Q: What does rev-vdW-DF2 give for SiH$_{3}$SiHSiH$_{3}$(ads) on C54-TiSi$_{2}$(111) (Si-term., 17.6 Ti/nm² preadsorbed) (periodic surface cell of 1.36 square nanometres) (remark: an adsorbed state may be short-lived)?
A: The shortest bond from adsorbate Si to surface Ti is 2.55 Å, the shortest bond from adsorbate H to surface Ti is 1.92 Å, the longest Si-H bond length within the adsorbate is 1.71 Å and the longest Si-Si bond length within the adsorbate is 2.38 Å.